Simulation summary

## Ca3AsBrCl2 (P4/mmm), fixed Ca3SbBrCl2 cell
r2SCAN results
mean distance to the nearest neighbour: 2.973 Å
mean distance from the As site to its 6 nearest neighbours: 3.001 Å

## Al4BP5 (R3m), on the lattice of Al4BAs5
r2SCAN results
mean distance to the nearest neighbour: 2.329 Å
mean distance from the P site to its first shell of neighbours: 2.392 Å

## ordered ZnS0.5Se0.25Te0.25 (Cm), fixed Sn4S2SeTe cell
PBEsol results
mean distance to the nearest neighbour: 2.354 Å
mean distance from the Zn site to its 6 nearest neighbours: 2.952 Å

## ordered Sn0.5Ge0.4Si0.1 (Imm2), sheared by +2.25% between the [001] and [100] axes
r2SCAN results
mean distance to the nearest neighbour: 2.608 Å
shortest distance from Sn to its first shell of neighbours: 2.635 Å
longest distance from Sn to its first shell of neighbours: 2.791 Å

## CsH2SI (Pmma), fixed RbH2SI cell
r2SCAN results
mean distance to the nearest neighbour: 2.067 Å
mean distance from the Cs site to its 10 nearest neighbours: 3.774 Å

## Ti2PdCu (P4/mmm), fixed Sc2PdCu cell
r2SCAN results
mean distance to the nearest neighbour: 2.810 Å
mean distance from the Ti site to its 8 nearest neighbours: 2.829 Å

## B3 aluminum arsenide, ε = +3% along [110], all other strain components zero
r2SCAN results
mean distance to the nearest neighbour: 2.471 Å
shortest distance from As to its first shell of neighbours: 2.471 Å
longest distance from As to its first shell of neighbours: 2.496 Å

## PbMgBiH (P4/nmm), fixed BaMgBiH cell
r2SCAN results
mean distance to the nearest neighbour: 2.782 Å
mean distance from the Pb site to its 4 nearest neighbours: 2.536 Å